With DFT-LDA, we obtain for Ti substituting for Zr (Ti_Zr) in ZrFe2 in I4_1/amd (doped at 1 in 8, biaxially strained by -1.5% in the (001) plane) (remark: doubtful: it includes the strain energy of another functional's geometry) a substitution energy of 0.0 eV.

Calculations on Sc substituting for Rh (Sc_Rh) in PdRhSe3 in R-3 (substituted fraction x = 1/6) with r2SCAN-L (remark: doubtful: it includes the strain energy of another functional's geometry) yield a substitution energy of -2.7 eV.

With SevenNet-l3i5 (machine-learned potential), we obtain for O substituting for B (O_B) in CrB-type niobium monoboride (substituted fraction x = 1/14) a substitution energy of 0.0 eV.

With SOGGA, we obtain for Cu substituting for Ag (Cu_Ag) (12-fold site) in Sr2Pt5Ag5 in Pmmm (substituted fraction x = 1/10) (remark: doubtful: it includes the strain energy of another functional's geometry) a substitution energy of 0.0 eV.

Calculations on Bi substituting for Sn in Ag2FeSnS4 in Fmm2 (1 in 4) with DFT (PBEsol) yield a substitution energy of 0.6 eV.

With r2SCAN meta-GGA, we obtain for Fe substituting for Au (Fe_Au) (next to 9 Au and 3 Sn) in Au5Sn in R32 (substituted fraction x = 1/20) a substitution energy of 0.7 eV.

Calculations on Ba substituting for Nb (Ba_Nb) in niobium tetratelluride in C2/c (substituted fraction x = 1/6) with HSE06 hybrid DFT (remark: doubtful: it includes the strain energy of another functional's geometry) yield a substitution energy of -0.3 eV.

Calculations on Cd substituting for Ag (Cd_Ag) in Zr4Ag in I4/mmm (substituted fraction x = 1/5) with r2SCAN meta-GGA yield a substitution energy of -0.1 eV.